r2SCAN run on niobium at the coincidence-lattice interface of rhodium (111) with the (0001) face of β-phase Si3N4, one impurity atom per 1.56 nm², near-coincidence match of 25:3 surface cells, in-plane rotation 30°, misfit accommodated by straining Si3N4 2% and 2% (remark: not checked against measurements; an idealized interface, with no sites tried inside the Si3N4; the host has moments that may be an artifact; the fracture surfaces are metastable; includes a transfer of charge that parted faces wouldn't have) finished: E_seg^FS, solute from a bulk substitutional site in Rh to the Si3N4 fracture surface (negative = binding) = 1.94 eV
r2SCAN run on Ru-doped Σ9 (114)[1-10] symmetric tilt grain boundary of fcc Rh, 1.23 nm² per solute atom (remark: not checked against measurements; the host has moments that may be an artifact; the fracture surfaces are metastable) finished: E_seg^FS (substitutional site in bulk Rh → most stable site on either fracture surface, negative = bound) = -0.12 eV
r2SCAN run on Si segregated to the coincidence interface between Rh(111) and Ti(0001), interfacial solute density of one atom per 1.00 nm², 16:13 surface cells in coincidence at 13.9°, titanium layer strained by 1.6% and 1.6% (remark: not checked against measurements; an idealized interface, with no sites tried inside the Ti; a lower structure may exist; the conductor would break within itself first) finished: surface segregation energy, substitutional solute in bulk Rh to the Rh fracture surface, negative if bound = -0.60 eV
r2SCAN run on Mg at the coherent Rh(111)/Ru(0001) interface, interfacial solute density of one atom per 0.75 nm², 1:1 surface cells in coincidence at 0°, ruthenium layer strained by -0.6% and -0.6% (remark: not checked against measurements; an idealized interface, with no sites tried inside the Ru; the host has moments that may be an artifact; the conductor would break within itself first) finished: surface segregation energy of the solute at the Ru fracture surface relative to a substitutional site in bulk Rh (negative = favorable) = 0.11 eV